DFT results

Q: What does the study of a defect (r2SCAN, against HSE06's band edges) give for interstitial Ni (Ni$_{i}$) in aluminum tantalate (C2/m)?
A: The defect formation enthalpy at mid-gap E$_F$ under the growth conditions most favourable to the defect is 1.43 eV and the interstitial E$_f$ at E$_F$ = E$_g$/2 (elemental chemical potential) is 1.43 eV.

Task: estimate the DFT-PBEsol result for Pd$_5$B (P2$_1$/c).
Answer: shear modulus G 49 GPa and Young's modulus E 135 GPa

In the lab, SrSnO3 (perovskite, Pnma) shows a density of 6.434 g/cm³ (from unit-cell volume).
Q: What does DFT-r2SCAN give for tetragonal SrSnO3 (I4/mcm)?
A: The crystal density is 6.38 g/cc, the energy relative to the most stable decomposition products is 7 meV atom⁻¹ and the atomisation energy per atom is 5.19 eV per atom.

Q: What does r2SCAN+rVV10 give for fresnoite-type Rb$_2$V$_3$O$_8$?
A: The V/N is 16.5 Å3/atom.

Q: What does DFT-HSE06 give for Dy$_2$MgSnO$_6$ (P2$_1$/c) (remark: 4f levels left out)?
A: The theoretical minimum vertical gap between the valence and conduction bands is 5.87 eV.

Task: estimate the DFT-r2SCAN result for W$_2$Fe$_3$Si (P6$_3$/mmc).
Answer: minimum site-exchange energy of two unlike atoms 0.69 eV

Q: What does DFT-HSE06 give for Ba$_2$SrTeO$_6$ (R$\bar{3}$)?
A: The heat of formation is -2.37 eV per atom.

Task: estimate the G0W0 from r2SCAN (with r2SCAN's spin-orbit coupling added) result for NaTi2SbO6 (P4mm).
Answer: theoretical direct QP gap (G₀W₀+SOC) 4.87 eV and theoretical energy difference between the lowest direct and fundamental quasiparticle gaps (G₀W₀ including spin–orbit coupling) 0.99 eV

Task: estimate the r2SCAN+rVV10 result for InSbSi$_2$Te$_6$ (P312).
Answer: V/N 31.9 Å3/atom

Q: What does DFT-r2SCAN give for FeCo5 (Cmmm)?
A: The shear modulus G is 109 GPa and the Young's modulus E is 277 GPa.

Q: What does r2SCAN+rVV10 give for the (0001) surface plane of hexagonal zinc metatitanate?
A: The surface energy σ is 0.95 J m⁻².

Task: estimate the r2SCAN+rVV10 result for CsTaS3 (P63mc).
Answer: heat of formation -1.36 eV per atom

Measurements on CoSb3 (Im-3) find a bulk modulus of 81 GPa (skutterudite).
Task: estimate the DFT-r2SCAN result for CoSb3 (Im-3).
Answer: compression modulus 92 GPa

Task: estimate the r2SCAN+rVV10 result for the (201) surface plane of Ba$_3$CuAu$_2$ (Pnma).
Answer: workfunction 2.78 eV

Q: What does DFT-r2SCAN give for the (100) surface plane of Pd$_6$Si (Cmcm)?
A: The workfunction is 4.52 eV.

Q: What does DFT (LDA) give for zinc-blende beryllium polonide (compare: elements)?
A: The DFT-LDA atomic volume is 23.97 Å3/atom and the LDA-calculated formation enthalpy ΔH$_f$ at 0 K is -0.022 eV per atom.